DFT results

With transition-state theory on optB88-vdW//r2SCAN+rVV10, we obtain for tricarbonyl(trimethylenemethane)ruthenium adsorbed on a full inhibitor layer of p-toluidine (bound by toluidine → C7H8N* + ½ H2; 4.0 per nm²), less one molecule per cell, on bare Cu(111) (1.48 nm² cell, gas at 10 Pa) (remark: not checked against measurements; with estimated vibrations) a lg θ_eq for molecular adsorption at 250 °C, with no reactions considered of -6.9.
With transition-state theory on HSE06-D3(BJ)//r2SCAN+rVV10, we obtain for tetrakis(dimethylamido)hafnium adsorbed on F-terminated amorphous HfO₂ (6.7 F nm⁻²) (1.19 nm² cell, gas at 10 Pa) (remark: not checked against measurements; one patch of a glass that a learned potential made; the slab has a lower form) a lg θ_eq for molecular adsorption at 250 °C, with no reactions considered of 0.0.
Calculations on (1,3-cyclohexadiene)(p-cymene)ruthenium adsorbed on a full inhibitor layer of aniline (bound by aniline → C6H6N* + ½ H2; 4.5 per nm²), less one molecule per cell, on clean TiN (100) facet (1.78 nm² cell, gas at 10 Pa) with transition-state theory on optB88-vdW//r2SCAN+rVV10 (remark: not checked against measurements; its electronic state is in doubt; with estimated vibrations) yield a lg θ_eq for molecular adsorption at 250 °C, with no reactions considered of -4.6.
Calculations on bis(N,N'-diisopropylacetamidinato)manganese adsorbed on methylated amorphous SiO₂ as a model for SiOCH, with 2.8 Si–CH₃ nm⁻² and 1.4 OH nm⁻² (1.45 nm² cell, gas at 10 Pa) with transition-state theory on r2SCAN+rVV10 (remark: not checked against measurements; one patch of a glass that a learned potential made; the slab may have a lower form) yield a lg θ_eq for molecular adsorption at 250 °C, with no reactions considered of -6.3.
Calculations on bis(ethylcyclopentadienyl)ruthenium adsorbed on a full inhibitor layer of phenylphosphonic acid (bound by PhPO3H2 → PC6H6O3* + ½ H2; 1.9 per nm²), less one molecule per cell, on Ru (0001), bare (1.57 nm² cell, gas at 10 Pa) with transition-state theory on r2SCAN+rVV10 (remark: not checked against measurements; with estimated vibrations) yield a lg θ_eq for molecular adsorption at 250 °C, with no reactions considered of 0.0.
Calculations on tetrakis(dimethylamido)hafnium adsorbed on a full inhibitor layer of (dimethylamino)trimethylsilane (bound by SiMe3(NMe2) + H* → SiC3H9* + C2H7N; 2.3 per nm²) on rutile SnO₂(110), hydroxylated (terminal OH: 4.7 nm⁻², bridging OH: 4.7 nm⁻²) (1.29 nm² cell, gas at 10 Pa) with transition-state theory on HSE06-D3(BJ)//r2SCAN+rVV10 (remark: not checked against measurements; sensitive to the slab's thickness; with estimated vibrations) yield a lg θ_eq for molecular adsorption at 250 °C, with no reactions considered of -10.1.
With transition-state theory on HSE06-D3(BJ)//r2SCAN+rVV10, we obtain for bis(cyclopentadienyl)ruthenium adsorbed on amorphous Al2O3 with 7.2 F per nm² (1.11 nm² cell, gas at 10 Pa) (remark: not checked against measurements; one patch of a glass that a learned potential made; the slab has a lower form) a lg θ_eq for molecular adsorption at 250 °C, with no reactions considered of -3.1.
With transition-state theory on r2SCAN+rVV10, we obtain for (cyclopentadienyl)tris(dimethylamido)hafnium adsorbed on hydroxylated hexagonal La2O3(0001), with 10.0 OH per nm² (1.20 nm² cell, gas at 10 Pa) (remark: not checked against measurements; includes a rearrangement of the surface; the slab has a lower form; the surface has many forms, and lower ones may exist) a lg θ_eq for molecular adsorption at 250 °C, with no reactions considered of -6.3.
With transition-state theory on HSE06-D3(BJ)//r2SCAN+rVV10, we obtain for bis(ethylcyclopentadienyl)ruthenium adsorbed on a full inhibitor layer of (dimethylamino)trimethylsilane (bound by SiMe3(NMe2) + H* → SiC3H9* + C2H7N; 2.8 per nm²) on wz-CoO(0001) with 5.7 bridging OH nm⁻², as a model of the native oxide on cobalt (1.40 nm² cell, gas at 10 Pa) (remark: not checked against measurements; with estimated vibrations) a lg θ_eq for molecular adsorption at 250 °C, with no reactions considered of -8.9.
With transition-state theory on HSE06-D3(BJ)//r2SCAN+rVV10, we obtain for (1,3-cyclohexadiene)(p-cymene)ruthenium adsorbed on hydroxylated monoclinic ZrO₂ (1̄11) surface with a bridging OH density of 4.5 nm⁻² (1.33 nm² cell, gas at 10 Pa) (remark: not checked against measurements) a lg θ_eq for molecular adsorption at 250 °C, with no reactions considered of -1.6.
With transition-state theory on r2SCAN+rVV10, we obtain for bis(cyclopentadienyl)cobalt adsorbed on disordered RuO2 layer on Ru(0001), with 3.8 OH per nm² (a model of ruthenium's native oxide) (1.57 nm² cell, gas at 10 Pa) (remark: not checked against measurements; crowded by its periodic images; one patch of a glass that a learned potential made; the adsorbed molecule is an ion) a lg θ_eq for molecular adsorption at 250 °C, with no reactions considered of 0.0.
Calculations on MoCl5 adsorbed on a full inhibitor layer of 1-octanethiol (bound by OctSH → C8H17S* + ½ H2; 6.1 per nm²), less one molecule per cell, on W (110), bare (1.48 nm² cell, gas at 10 Pa) with transition-state theory on r2SCAN+rVV10 (remark: not checked against measurements; it binds more strongly between the inhibitors; the adsorbed precursor is ionized, so this holds only at about one per cell; with estimated vibrations) yield a lg θ_eq for molecular adsorption at 400 °C, with no reactions considered of -4.4.
With transition-state theory on r2SCAN+rVV10, we obtain for tetrakis(ethylmethylamido)hafnium adsorbed on β-Si3N4(0001) with 6.0 Cl and 6.0 NH per nm² (1.50 nm² cell, gas at 10 Pa) (remark: not checked against measurements) a lg θ_eq for molecular adsorption at 250 °C, with no reactions considered of -9.2.
With transition-state theory on rev-vdW-DF2//r2SCAN+rVV10, we obtain for bis(ethylcyclopentadienyl)ruthenium adsorbed on a full inhibitor layer of (dimethylamino)trimethylsilane (bound by SiMe3(NMe2) + H* → SiC3H9* + C2H7N; 3.3 per nm²), less one molecule per cell, on Si₀.₅Ge₀.₅(100) with OH on each dimer's Si and H on its Ge, on alternate sides of the row (1.22 nm² cell, gas at 10 Pa) (remark: not checked against measurements; one random arrangement of the alloy; with estimated vibrations) a lg θ_eq for molecular adsorption at 250 °C, with no reactions considered of -7.1.
Calculations on bis(ethylcyclopentadienyl)ruthenium adsorbed on bare Ta(110) (1.23 nm² cell, gas at 10 Pa) with transition-state theory on rev-vdW-DF2//r2SCAN+rVV10 (remark: this method missed its lab check on desorption; the adsorbed molecule has a nearly broken bond) yield a lg θ_eq for molecular adsorption at 250 °C, with no reactions considered of 0.0.
Calculations on H2 adsorbed on AlN(0001), with NH2 on three in four of the top Al atoms and NH3 on the rest, carrying the product of N-H* + Ru(EtCp)(dmpd) → N-Ru(EtCp)* + Hdmpd (1.00 nm² cell, gas at 10 Pa) with transition-state theory on optB88-vdW//r2SCAN+rVV10 (remark: not checked against measurements; the polar slab has an unscreened field; the precursor's own reaction is doubtful) yield a lg θ_eq for molecular adsorption at 250 °C, with no reactions considered of -6.0.
With transition-state theory on HSE06-D3(BJ)//r2SCAN+rVV10, we obtain for HfCl4 adsorbed on a full inhibitor layer of pyridine (bound by pyridine → C5H4N* + H*; 2.0 per nm²) on native oxide of molybdenum, modeled as amorphous MoO₃ with 4.1 OH per nm² (1.46 nm² cell, gas at 10 Pa) (remark: not checked against measurements; its electronic state is in doubt; one patch of a glass that a learned potential made; with estimated vibrations) a lg θ_eq for molecular adsorption at 250 °C, with no reactions considered of 0.0.
With transition-state theory on r2SCAN+rVV10, we obtain for H2 adsorbed on a full inhibitor layer of butanethiol (bound by BuSH → C4H9S* + H*; 5.1 per nm²) on bare C54-TiSi₂(001) slab (1.57 nm² cell, gas at 10 Pa) (remark: this method missed its lab check on layers' densities and losses; the slab has a lower form) a lg θ_eq for molecular adsorption at 250 °C, with no reactions considered of -7.1.
With transition-state theory on HSE06-D3(BJ)//r2SCAN+rVV10, we obtain for MoCl5 adsorbed on a full inhibitor layer of aniline (bound by aniline + OH* → C6H6N* + H2O; 4.9 per nm²), less one molecule per cell, on hydroxylated wurtzite ZnO(0001), with 5.6 bridging OH per nm² (1.44 nm² cell, gas at 10 Pa) (remark: not checked against measurements; its electronic state is in doubt; the adsorbed precursor is ionized, so this holds only at about one per cell; the polar slab has an unscreened field; with estimated vibrations) a lg θ_eq for molecular adsorption at 400 °C, with no reactions considered of -5.9.